Computed values

## α-cristobalite SiO2(101) slab bearing 4.9 single silanols (≡Si-OH) per square nanometer of surface, band of the O-H stretch of hydrogen-bonded OH bonded to Si (the lower in wavenumber of 2 such; one mode per cell) at the reacting site before the step Sn-O-H* + HfCl4 → Sn-O-HfCl3* + HCl (earlier: SnCl4 binds at O-H and loses Cl as HCl, then H2O replaces the grafted group's Cl with OH, releasing HCl (three times)), 1.6 nm² cell
DFT (PBEsol) results
remark: such values missed their lab check in r2SCAN+rVV10
vibrational frequency in the harmonic approximation: 3103 1/cm

## H-terminated Si(100)-(2×1) (one H per dimer atom), band of the antisymmetric stretch of H bonded to two B (the higher in wavenumber of 2 such; one mode per cell) at the reacting site after the step Si-H* + B2H6 → Si-B2H5* + H2, 1.2 nm² cell
DFT (PBEsol) results
remark: the product may have lower forms
vibrational frequency in the harmonic approximation: 1806 1/cm